First-principles data

compound & space group & experiment & functional & remark & magnetic moment per atom [μB per atom] \\
\hline
Ag$_{3}$SbS$_{4}$ & P3$_{1}$21 & - & r2SCAN meta-GGA & - & 0.0 \\
LuCdF$_{5}$ & P6$_{3}$/mmc & - & DFT (PBE) & - & 0.0 \\
Na$_{4}$TaO$_{4}$Cl & C2/c & - & DFT (PBE) & - & 0.0 \\
KRuO3 & P63/mmc & - & r2SCANh & - & 0.0 \\
Sr2IrO4 & I4/mmm & Sr2IrO4 (I41/acd): saturation moment per atom 0.02 μB (weak ferromagnetic moment from spin canting, approximate) & r2SCAN meta-GGA & - & 0.1 \\
TiSbTe$_{2}$ & R$\bar{3}$m & - & r2SCAN+rVV10 & - & 0.0 \\
Ni(NH3)2Cl2 & C2/m & - & HSE06+D3 & - & 0.0 \\
BaGa2SnS6 & P1 & - & r2SCAN+rVV10 & - & 0.0 \\
Sm2MnReO6 & P21/c & - & HSE06 hybrid DFT & 4f moments left out & 0.2 \\
CsTiBr$_{3}$ & Cmcm & - & r2SCAN meta-GGA & - & 0.0 \\
PdTiF$_{6}$ & R$\bar{3}$ & - & DFT (PBE) & - & 0.0 \\
C$_{3}$H$_{3}$S$_{2}$I & Cmcm & - & r2SCAN+D4 & - & 0.0 \\
Mg3WN4 & Fmm2 & - & HSE06 hybrid DFT & - & 0.0 \\
BiSe2 & C2/m & - & r2SCAN+rVV10 & - & 0.0 \\
Cs$_{2}$PbTa$_{2}$O$_{7}$ & R$\bar{3}$m & - & r2SCAN meta-GGA & - & 0.0 \\
Ag$_{2}$HgO$_{2}$ & C2/c & - & HSE06 hybrid DFT & - & 0.0 \\
CsZnBr$_{3}$ & Pm$\bar{3}$m & - & r2SCAN+rVV10 & - & 0.0 \\
LiNbO$_{3}$ & P2$_{1}$/m & - & r2SCAN+rVV10 & - & 0.0 \\
Ag$_{5}$PS$_{4}$Cl$_{2}$ & Amm2 & - & DFT (PBE) & - & 0.0 \\
La$_{2}$C & P$\bar{3}$m1 & - & r2SCAN+rVV10 & - & 0.0 \\
MnCoB & P-62m & - & DFT (PBE) & - & 1.2 \\
ScBC & P6$_{3}$/mmc & - & r2SCAN meta-GGA & - & 0.0 \\
LiF & R3m & - & r2SCAN meta-GGA & - & 0.0 \\
Sr$_{2}$Pb & Pnma & - & r2SCAN+rVV10 & - & 0.0 \\
tetragonal TlSe & I4/mcm & - & r2SCAN meta-GGA & - & 0.0 \\
MnI$_{2}$ & Pnma & - & r2SCAN+U+rVV10 & - & 0.0 \\
RbAu & Cmcm & - & DFT (PBE) & - & 0.0 \\
Gd4Sb3 & I-43d & - & r2SCAN meta-GGA & - & 4.4 \\
AgMnCl4 & P21/c & - & r2SCAN+U+rVV10 & - & 0.7 \\
KNaO & I4$_{1}$22 & - & r2SCAN meta-GGA & - & 0.0 \\
HfPtAl & P-62m & - & r2SCAN meta-GGA & - & 0.0 \\
tetragonal CsTlI4 & I-4 & - & DFT (PBE) & - & 0.0 \\